Crystal, Space group, System, Functional, Remark, Result
TiSnTaS6, Cm, -, r²SCAN+D3(BJ), -, unit cell dimension a 13.16 Å; unit-cell parameter b 3.479 Å; lattice parameter c 8.466 Å; theoretical density 4.792 g cm⁻³; mean NN distance 2.451 Å; conventional unit cell angle β 105.1 deg
H2MnP2O7, "C2/c, monoclinic", "Si_P center, site fraction 1/8", DD-r²SCANH, doubtful, calculated maximum bandgap in the neighbourhood of the Fermi energy 3.554 eV
AgCN4H4, "P-1, triclinic", "Cd_Ag center, site fraction 1/4", r²SCAN+D3(BJ)-ATM, -, calculated maximum bandgap in the neighbourhood of the Fermi energy 1.676 eV; calculated HOMO-LUMO gap 0.351 eV
Rb2CaSn2Se4, C2/m, -, BEEF-vdW, -, electron effective mass m* 0.35 m0
TaReS4, "P-1, triclinic", "Cl_S center (site 3 of 4), site fraction 1/24", HSE06+D3(BJ), -, D(E) averaged from about 0.4 eV below to about 0.4 eV above E_F 0.119 states/eV per atom
MnGaSn, "I4/mmm, tetragonal", -, r2SCAN meta-GGA, doubtful, Hill shear modulus 37.74 GPa; modulus of elasticity (Hill average) 93.79 GPa; elastic modulus C11 102.7 GPa; elastic modulus C12 18.14 GPa; elastic modulus C13 43.89 GPa; elastic modulus C33 152.3 GPa
Y8Ge3TeSe4, R-3m, "Br substituting for Se (site 1 of 2), 1 in 8", r2SCAN meta-GGA, -, ΔE_sub 1.7 eV
TaAs2, "C2/m, monoclinic", "Ga_As center (8-fold site), site fraction 1/32", r2SCAN meta-GGA, -, calculated HOMO-LUMO gap 0.000 eV
rock-salt CrN, Fm-3m, "Au substituting for Cr, 1 in 16", r²SCAN+rVV10, not the ground state, ΔE_sub 6.1 eV
Zr3MnAl3Si2, P-62m, "(10-10) surface, 17.0 Å film", SevenNet-l3i5 (machine-learned potential), -, surface energy per unit area 1.8 J/m^2
HfZr3P3O, "Immm, orthorhombic", -, r2SCAN meta-GGA, doubtful: the cell and its end members may not have kept one structure, Zr4P3O–Hf4P3O mixing energy (Cmmm endmembers as reference) -5.250 meV atom⁻¹
MgCd3Hg2Te6, "P1, triclinic", "Sb_Te center (site 1 of 6), site fraction 1/12", PET-OMat-S (machine-learned potential), -, ΔE_sub 1.5 eV
Hg2Zn3S5, "Imm2, orthorhombic", "(100)-oriented surface, thickness t = 5.9 Å", r²SCAN+rVV10, -, valence band maximum below the vacuum level 6.1 eV
Pd3AuSb8, "R-3, rhombohedral", "Bi_Sb center (next to 1 Au, 2 Pd and 1 Sb), site fraction 1/16", HSE06 hybrid DFT, -, ΔE_sub 0.3 eV
Be2Hf, "P6/mmm, hexagonal", "(11-20)-oriented surface, thickness t = 3.8 Å", optB86b-vdW, doubtful: it includes the strain energy of another functional's geometry, surface energy per unit area 2.6 J/m^2
Cu3NbSe3Te, "R3m, rhombohedral", -, r2SCAN meta-GGA, -, unit cell dimension a 8.189 Å; lattice parameter c 9.769 Å
Ca3Mg2Ag, "P4/mmm, tetragonal", -, PET-OMat-S (machine-learned potential), -, formation energy from the elements -0.1 eV atom⁻¹
CoV, -, "(110) film, slab thickness of about 10 Å", r2SCAN meta-GGA, -, workfunction 4.7 eV
SrMgH4, Cmc21, "(010) surface, 6.6 Å film", PBEsol+D3(BJ), -, valence band maximum below the vacuum level 5.2 eV
ScGe, "P21/m, monoclinic", -, PET-OMat-S (machine-learned potential), -, incompressibility 89 GPa
DyY2PdIn5, Amm2, -, r2SCAN meta-GGA, -, calculated band gap 0.0 eV
V2Fe3Al, -, "(101) film, film thickness ~11 Å, {310}-oriented with respect to the parent cubic axes", PBEsol+DMFT, -, maximum dynamically screened moment of a d shell in the paramagnetic state 1.328 Bohr magnetons; maximum equal-time d-shell moment 2.120 Bohr magnetons; quasiparticle mass enhancement 2.019
CsH2I, "Pmmn, orthorhombic", "Cl_I center, site fraction 1/8", PBEsol+D3(BJ), doubtful: it includes the strain energy of another functional's geometry, ΔE_sub -0.5 eV
Mn2Fe2Co3Ni9, "Pmm2, orthorhombic", "Pd_Ni center (site 9 of 9), 5.56% Pd substitution", r2SCAN meta-GGA, "doubtful: differences from other cells or methods may come from unequal k-meshes, smearings or other settings", total spin magnetic moment of the cell 49.02 Bohr magnetons